Calculated properties

r2SCAN run on RuRh in P4/mmm, no. 123 finished: calculated energy gap = 0.00 eV
r2SCAN run on ordered Ge0.25Si0.75O2 in C2, no. 5 finished: calculated largest eigenvalue gap in the neighborhood of the Fermi level = 5.550 eV, calculated ε(lowest unoccupied) − ε(highest occupied) = 5.550 eV
MACE-MPA-0 (machine-learned potential) run on NbFeCoSi in F-43m, no. 216 finished: arithmetic mean of the Voigt and Reuss shear moduli = 73.41 GPa, VRH Young's modulus = 202.9 GPa, C11 = 346.4 GPa, C12 = 256.6 GPa, C44 = 102.0 GPa, νH = 0.382
PBEsol run on Mg2Zn3Te5 in Cm, In substituting for Zn (site 3 of 3), 1 in 9 finished: cell length a = 7.672 Å, lattice constant b = 4.428 Å, c-axis lattice parameter = 18.27 Å, mean dopant-site bond length (CN = 4) = 2.899 Å, ΔV_atom/V_atom = 2.560 %
PBE run on PdNiSi in P-62m, (10-10) surface, 5.3 Å film finished: average nearest-neighbor distance ⟨dNN⟩ = 2.332 Å, film thickness measured between the outermost atomic centers = 3.957 Å, closest atom–atom distance = 2.282 Å
r2SCAN run on NbWCr2N2 in P4/nmm, (100) surface, 7.5 Å film (remark: doubtful) finished: DOS near EF (about ±0.2 eV) = 0.730 states/eV per atom
SCAN run on In3AlGa2P5As in P1, no. 1 finished: direction-averaged hole mass mh (harmonic mean) = 0.194 m0
LDA run on anti-CdI2-type silver oxide, point defect Cd(Ag), substitution level 1/18 finished: DOS near EF (about ±0.4 eV) = 0.517 states/eV per atom